DFT results

PBEsol run on ordered Hf0.75Ti0.25Si in Cmmm, no. 65 finished: formation energy = -0.56 eV/atom
PBE run on Mg4 O8 Ti1 Zr1 in C2/m, no. 12 finished: formation energy = -2.82 eV/atom
optB88-vdW run on WMoSe4 in Cc finished: formation energy = -0.59 eV/atom
PBE run on NiNbSi2 in Pmmm (remark: doubtful: it includes the strain energy of another functional's geometry) finished: formation energy = -0.35 eV/atom
PBE+U run on F12 Fe3 K2 Sn1 in C2/m, no. 12 finished: formation energy = -2.77 eV/atom
LDA run on RbVMnO6 in Imma finished: formation energy = -2.04 eV/atom
PBE run on tantalum pentoxide (Ta2O5) in Pmm2, no. 25 finished: formation energy = -2.81 eV/atom [experiment: Ta2O5 (phase not stated): formation enthalpy -489 kcal/mol, or -3.029 eV/atom (298 K)]
LDA run on HfNbSi2 in Pmmm (remark: doubtful: it includes the strain energy of another functional's geometry) finished: formation energy = -0.45 eV/atom